Calculated properties

| Crystal | Space group | Case | Method | Remark | Mean Fermi velocity [×10⁵ m/s] |
|---|---|---|---|---|---|
| trigonal YGaI | P-3m1 | structure optimized with r2SCAN | r2SCAN + SOC | without dispersion, so weakly bound layers or chains may lie too far apart | 2.75 |